Calculated properties

Compound; Symmetry; System; Method; Result
Ba2Cd6BiSb; Amm2; on the lattice of Ba2In6BiSb; HISS; average DOS within approximately ±0.2 eV of the Fermi level 0.215 states/eV per atom
Dy2AsO2; I4/mmm; -; DFT (PBEsol); "average DOS within approximately ±0.2 eV of the Fermi level 2.819 states/eV per atom; spin polarization around the Fermi energy -94.01 %; largest on-site spin moment 4.816 μ_B"
TaMoS3Te; P3m1; -; rev-vdW-DF2; average DOS within approximately ±0.2 eV of the Fermi level 0.466 states/eV per atom
Zr4CN; Cmmm; +2% biaxial strain parallel to (010), zero out-of-plane strain; HSEsol; "average DOS within approximately ±0.2 eV of the Fermi level 0.432 states/eV per atom; ΔE vs. the undeformed cell 18.26 meV atom⁻¹; average of the two in-plane principal stresses (tension taken as positive) 8.638 GPa"
Ni2CuAl2; P3m1; -; HSE12s; average DOS within approximately ±0.2 eV of the Fermi level 0.407 states/eV per atom
LaScSb; I4/mmm; -; LAK; average DOS within approximately ±0.2 eV of the Fermi level 1.225 states/eV per atom
Ti2Se; P4/nmm; -; vdW-DF3-opt1; average DOS within approximately ±0.2 eV of the Fermi level 0.786 states/eV per atom
CaCu2GaGe; I4mm; -; DFT (PBEsol); "average DOS within approximately ±0.2 eV of the Fermi level 0.409 states/eV per atom; ħω_p (directional average) 6.109 eV; free-carrier plasma energy in the ab plane 5.608 eV; bare c-axis plasma frequency ωp,c 7.005 eV; direction-averaged ρλ 10.78 10⁻¹⁶ Ω m²; product of resistivity and electron mean free path in the ab plane 11.56 10⁻¹⁶ Ω m²"